| Crystal | Space group | System | Method | Remark | Result |
|---|---|---|---|---|---|
| aluminium nitride | - | Mg at the Al position neighboring Zr at the Al position, charge 0, atom: Mg with 4 N at 1.99 to 2.07 Å, part of the defect | r2SCAN | - | ground-state Bader charge of Mg 1.61 e |
| copper | Fm-3m | cleavage fracture on a (100) plane decorated with Mg_Cu substitutional defects, 3.92 Mg per nm² or 1 per 4 primitive cells of the plane, neutral cell, cut between atomic planes 1.79 Å apart, with Mg on the relaxed surface after cleaving | r2SCAN | - | q_Bader(Mg) 1.40 e; shortest magnesium-copper distance 2.577 Å; signed perpendicular distance Δz of Mg above the outermost atom of the host 0.43 Å |
| interstitial Mg in amorphous ZrO2 | - | charge +2, mean over cells' lowest sites | r2SCAN | a learned potential made the glass | net atomic charge of Mg from Bader analysis 1.76 e; total spin magnetic moment 0.0 μB |
| gold | Fm-3m | substitutional Mg solute on the Au site at a coherent (111) twin boundary | r2SCAN (VASP) | - | magnesium Bader net charge at the nearest site to the fault plane 1.6 e; closest magnesium–gold contact at the position nearest the plane of the fault 2.891 Å; distance of the Mg atom from its nominal position when occupying the site nearest the fault plane 0.00 Å; Q_Bader(Mg), far from the fault 1.6 e; shortest Mg–Au bond length far from the fault 2.891 Å; distance of the Mg atom from its ideal site in the bulk-like region far from the fault 0.00 Å |
| dinickel silicide | Pnma | Mg diffusing by the vacancy mechanism, on Ni's site, paired with a vacancy of Ni, axes b < a < c | r2SCAN | - | QTAIM charge of Mg in the ground-state configuration 1.63 e; magnetic moment of Mg in the lowest-energy state 0 μB; relaxation volume Ω_rel of the lowest-energy state 2.0 Å³; nearest magnesium-nickel separation in the lowest-energy state 2.55 Å; nearest magnesium-silicon separation in the lowest-energy state 2.57 Å |
| monoclinic hafnium(IV) oxide | P21/c | Mg at the Hf position neighboring Mg at the Hf position, charge -2, atom: Mg with 7 O at 2.02 to 2.33 Å, part of the defect | r2SCAN | - | ground-state Bader charge of Mg 1.71 e |
| TiSi | Pnma | Mg migration by the vacancy mechanism, on Si's site, paired with a vacancy of Si, axes b < c < a | r2SCAN | - | QTAIM charge of Mg in the ground-state configuration 1.24 e; magnetic moment of Mg in the lowest-energy state 0 μB; relaxation volume Ω_rel of the lowest-energy state 4.2 Å³; nearest magnesium-silicon separation in the lowest-energy state 2.50 Å; nearest magnesium-titanium separation in the lowest-energy state 2.66 Å |
| magnesium monoxide | - | Ti at the Mg position neighboring a Mg monovacancy, charge 0 | r2SCAN | - | Bader charge of one Mg atom 4.3 Å from the defect center 1.67 e |
| divanadium nitride | P-31m | Mg diffusing by the vacancy mechanism, on V's site, paired with a vacancy of V | r2SCAN | - | Bader charge on Mg at the saddle point 1.64 e; transition-state magnesium magnetic moment 0 μB; saddle-point relaxation volume 2.9 Å³; minimum Mg-N distance at the transition state 2.06 Å |